First-principles data

an O vacancy in amorphous InGaZnO4 (cooled at 3 K/ps), Fermi level at the conduction band minimum, against ½O2 by HSE06 (relaxed in HSE06) (remark: a learned potential made the glass; not checked against measurements; some of its traps are shallow in r2SCAN, and may ionise in a larger cell) → standard deviation over sites of the formation energy (charge 0) 0.41 eV